First-principles data

DFT (PBEsol) run on orthorhombic PbLaAuSeTe2 in Cmcm finished: CBM effective mass = 0.19 mₑ
AM05 run on tetragonal Y3Co2Ga in P4/mmm, (001) in-plane biaxial strain of -2.25% finished: net magnetization = 0.1 μ_B/atom
DFT (PBEsol) run on tetragonal LuTi2InC in P4/mmm, keeping the ScTi2InC lattice finished: density of states within about 0.2 eV of the Fermi energy = 0.632 states/eV per atom
HISS run on AuLiIn2O4 in P-6m2, at 4 GPa finished: computed minimum direct band gap = 3.405 eV